Simulation summary

| Crystal | Space group | System | Theory | Result |
|---|---|---|---|---|
| LuO$_8$V$_2$Y | I$\bar{4}$ | - | DFT (PBE) | highest Γ-point phonon frequency of the simulation cell 809.7 cm-1; excess enthalpy over a mechanical mixture of I41/a LuVO$_4$ and I41/a YVO$_4$ 1.955 meV atom⁻¹; m$_h$* (harmonic average over directions) 2.163 m₀ |
| CdHg$_2$Se$_3$Te$_3$Zn$_3$ | P31m | - | PET-OMAD-S+D3(BJ) (machine-learned potential) | highest Γ-point phonon frequency of the simulation cell 202.9 cm-1; excess enthalpy over a mechanical mixture of P3m1 HgZnSeTe and P3m1 CdZnSeTe 0.186 meV atom⁻¹ |
| CrNa$_4$O$_8$S | Amm2 | - | PET-MAD-S 1.6 (machine-learned potential) | highest Γ-point phonon frequency of the simulation cell 1128 cm-1; excess enthalpy over a mechanical mixture of Cmcm Na$_2$CrO$_4$ and Cmcm Na$_2$SO$_4$ 2.786 meV atom⁻¹ |
| AlGeHPb | P3m1 | - | PET-MAD-S 1.6 (machine-learned potential) | highest Γ-point phonon frequency of the simulation cell 1452 cm-1 |
| InP (indium(III) phosphide) | - | - | PBE+D3(BJ) | highest Γ-point phonon frequency of the simulation cell 321.4 cm-1 |
| GeO$_4$Sn | Cmmm | - | DFT (PBE) | highest Γ-point phonon frequency of the simulation cell 744.1 cm-1 |
| Cl$_8$NbTa | C2 | - | PBE+D3(BJ) | highest Γ-point phonon frequency of the simulation cell 382.6 cm-1; excess enthalpy over a mechanical mixture of C2/m NbCl$_4$ and C2/m TaCl$_4$ -2.918 meV atom⁻¹ |
| ScAlN2 | P-4m2 | - | DFT (PBEsol) | highest Γ-point phonon frequency of the simulation cell 660.8 cm-1; excess enthalpy over a mechanical mixture of F$\bar{4}$3m AlN and F$\bar{4}$3m ScN 100.8 meV atom⁻¹ |
| Al2AsP | P-4m2 | - | PBEsol+D3(BJ) | highest Γ-point phonon frequency of the simulation cell 427.9 cm-1; excess enthalpy over a mechanical mixture of F$\bar{4}$3m AlP and F$\bar{4}$3m AlAs 6.256 meV atom⁻¹ |
| BiFeV | F$\bar{4}$3m | - | SevenNet-l3i5 (machine-learned potential) | highest Γ-point phonon frequency of the simulation cell 221.9 cm-1 |
| hcp Al | P63/mmc | - | MACE-MPA-0 (machine-learned potential) | highest Γ-point phonon frequency of the simulation cell 251.9 cm-1 |
| Ga$_6$S$_3$Se$_2$Te | - | atomically thin sheet | DFT (r2SCAN) | highest Γ-point phonon frequency of the simulation cell 331.4 cm-1 |